First-principles data

Task: estimate the r2SCAN result for Hf$_{2}$ZrN (P6$_{3}$/mmc, hexagonal).
Answer: density 10.98 g/cm³, energy above competing phases 79 meV/atom and states at Fermi level 0.84 per eV per atom

Task: estimate the rev-vdW-DF2 result for ZrSiTe (zirconium silicon telluride) (P4/nmm, tetragonal).
Answer: density 6.32 g/cm³ and states at Fermi level 0.14 per eV per atom
Experiment gives ZrSiTe (P4/nmm) a density of 6.309 g/cm³ (tetragonal, X-ray density from lattice parameters).

Task: estimate the r2SCAN result for ordered K$_{0.5}$Na$_{1.5}$Ra (P6$_{3}$/mmc, hexagonal).
Answer: density 2.78 g/cm³, energy above competing phases 34 meV/atom, cohesive energy 1.15 eV/atom and states at Fermi level 0.80 per eV per atom

Q: What does r2SCAN give for ZnBe$_{4}$Se$_{5}$ (R3m, rhombohedral)?
A: The density is 4.51 g/cm³, the energy above competing phases is 28 meV/atom and the cohesive energy is 3.82 eV/atom.

Task: estimate the r2SCAN+rVV10 result for BeTe (F-43m).
Answer: density 5.06 g/cm³, energy above competing phases -461 meV/atom and cohesive energy 3.66 eV/atom
Experiment gives it a density of 5.09 g/cm³ (zincblende, calculated density) and a cohesive energy of 661 kJ/mol (heats of formation).

Q: What does r2SCAN give for Th$_{2}$GeAs (R$\bar{3}$m, rhombohedral)?
A: The density is 9.13 g/cm³, the energy above competing phases is 0 meV/atom, the cohesive energy is 5.94 eV/atom and the states at Fermi level is 0.44 per eV per atom.

Task: estimate the r2SCAN+D4 result for GaTeCl (P63mc).
Answer: density 4.18 g/cm³ and energy above competing phases 28 meV/atom
As measured, GaTeCl (phase not stated) has a density of 4.17 g/cm³.

Task: estimate the r2SCAN+rVV10 result for La$_{3}$MoO$_{6}$(BO$_{3}$) (P6$_{3}$, hexagonal).
Answer: density 6.09 g/cm³, energy above competing phases -16 meV/atom and cohesive energy 6.91 eV/atom

Q: What does r2SCAN give for Cs2BaF4 (Pbam)?
A: The density is 4.42 g/cm³ and the cohesive energy is 4.37 eV/atom.

Task: estimate the r2SCAN+U result for K2BeFeF6 (I4/mmm).
Answer: density 3.62 g/cm³ and energy above competing phases 111 meV/atom

Q: What does r2SCAN give for PdAu$_{3}$Zn$_{4}$ (Im$\bar{3}$m, cubic)?
A: The density is 13.11 g/cm³, the energy above competing phases is 8 meV/atom, the cohesive energy is 2.85 eV/atom and the states at Fermi level is 0.26 per eV per atom.

Task: estimate the r2SCAN+rVV10 result for Sr$_{2}$MgP$_{2}$ (Ibam, orthorhombic).
Answer: density 3.30 g/cm³, energy above competing phases 25 meV/atom and cohesive energy 3.77 eV/atom

Task: estimate the r2SCAN+rVV10 result for AgTe$_{2}$ (P2$_{1}$/c, monoclinic).
Answer: density 7.28 g/cm³, energy above competing phases 34 meV/atom, cohesive energy 2.73 eV/atom and states at Fermi level 0.37 per eV per atom

Q: What does r2SCAN+rVV10 give for YSnAs2 (R-3m)?
A: The density is 6.09 g/cm³, the energy above competing phases is 196 meV/atom, the cohesive energy is 4.25 eV/atom and the states at Fermi level is 0.51 per eV per atom.

Q: What does r2SCAN+rVV10 give for Li$_{2}$AlTeI$_{3}$ (Cm, monoclinic)?
A: The density is 3.84 g/cm³ and the cohesive energy is 2.99 eV/atom.

Task: estimate the r2SCAN+rVV10 result for KSn$_{2}$SbTe$_{4}$ (R$\bar{3}$m, rhombohedral).
Answer: density 5.62 g/cm³ and cohesive energy 3.04 eV/atom

Task: estimate the r2SCAN result for Li$_{4}$Ti$_{11}$B$_{6}$O$_{12}$ (P321, trigonal).
Answer: density 4.61 g/cm³, cohesive energy 6.28 eV/atom and states at Fermi level 0.158 per eV per atom

Q: What does r2SCAN+rVV10 give for Ba$_{2}$CaLaSb$_{2}$ (Immm, orthorhombic)?
A: The density is 5.09 g/cm³, the cohesive energy is 3.82 eV/atom and the states at Fermi level is 0.682 per eV per atom.

Task: estimate the r2SCAN+rVV10 result for Li$_{3}$SbSe$_{3}$ (P2$_{1}$3, cubic).
Answer: density 4.24 g/cm³, energy above competing phases 92 meV/atom and cohesive energy 3.18 eV/atom

Q: What does r2SCAN give for KCO$_{2}$(NO$_{3}$) (Cm, monoclinic)?
A: The density is 1.93 g/cm³ and the cohesive energy is 4.57 eV/atom.

Q: What does r2SCAN+rVV10 give for V$_{3}$Te$_{4}$ (C2/m, monoclinic)?
A: The density is 6.59 g/cm³, the energy above competing phases is 0 meV/atom, the cohesive energy is 4.14 eV/atom and the states at Fermi level is 0.18 per eV per atom.

Q: What does r2SCAN give for BaYb$_{2}$SiO$_{5}$ (I4/mcm, tetragonal)?
A: The density is 8.05 g/cm³, the energy above competing phases is 107 meV/atom and the cohesive energy is 5.93 eV/atom.

Q: What does r2SCAN+rVV10 give for SnF$_{4}$ (tin tetrafluoride) (I4/mmm, tetragonal)?
A: The density is 5.11 g/cm³, the energy above competing phases is -556 meV/atom and the cohesive energy is 4.08 eV/atom.
Experimentally, it has a density of 4.78 g/cm³ (292 K) and a cohesive energy of 3.69 eV per atom (heats of formation).

Task: estimate the r2SCAN+rVV10 result for AgBi$_{2}$S$_{3}$Cl (P2$_{1}$/m, monoclinic).
Answer: density 6.74 g/cm³, energy above competing phases -9 meV/atom and cohesive energy 3.25 eV/atom

Q: What does r2SCAN give for IrGaGe (Cm)?
A: The density is 11.21 g/cm³, the cohesive energy is 4.96 eV/atom and the states at Fermi level is 0.35 per eV per atom.

Q: What does r2SCAN give for KBO2 (Pnma)?
A: The density is 2.37 g/cm³, the energy above competing phases is 49 meV/atom and the cohesive energy is 5.60 eV/atom.
When KBO2 (R-3c) is measured, the density is 2.3 g/cm³ (298 K).

Q: What does r2SCAN give for Mg$_{3}$(BO$_{3}$)$_{2}$ (magnesium orthoborate) (Pnnm, orthorhombic)?
A: The density is 3.10 g/cm³, the energy above competing phases is -11 meV/atom and the cohesive energy is 6.03 eV/atom.
Measurements on it find a density of 3.06 g/cm³ (kotoite, calculated from X-ray cell).

Task: estimate the r2SCAN+rVV10 result for TcRhSb$_{2}$ (Pmn2$_{1}$, orthorhombic).
Answer: density 9.99 g/cm³, energy above competing phases 112 meV/atom, cohesive energy 4.79 eV/atom and states at Fermi level 0.18 per eV per atom

Task: estimate the r2SCAN result for CsIO$_{3}$ (cesium iodate) (R3m, rhombohedral).
Answer: density 4.96 g/cm³, energy above competing phases -84 meV/atom and cohesive energy 3.11 eV/atom
When CsIO3 (phase not stated) is measured, the density is 4.99 g/cm³ (X-ray density, X-ray diffraction).

Task: estimate the r2SCAN+rVV10 result for AlPO$_{4}$ (aluminium phosphate) (C222$_{1}$, orthorhombic).
Answer: density 2.46 g/cm³, energy above competing phases 16 meV/atom and cohesive energy 5.99 eV/atom
In the lab, AlPO4 (C2221) shows a density of 2.28 g/cm³ (orthorhombic (pseudotetragonal), calculated from X-ray cell).

Q: What does r2SCAN+rVV10 give for PbCl2-type calcium chloride?
A: The density is 2.72 g/cm³, the energy above competing phases is 33 meV/atom and the cohesive energy is 4.39 eV/atom.
Experimentally, CaCl2 (Pnnm) has a cohesive energy of 1217.4 kJ/mol (298.15 K, enthalpy of atomisation at 298 K). Experimentally, CaCl2 (hydrophilite, Pnnm) has a density of 2.152 g/cm³ (given as specific gravity).

Task: estimate the r2SCAN result for ordered Na$_{0.5}$Li$_{0.5}$SbTe$_{2}$ (R$\bar{3}$m, rhombohedral).
Answer: density 5.38 g/cm³, energy above competing phases 15 meV/atom and cohesive energy 2.62 eV/atom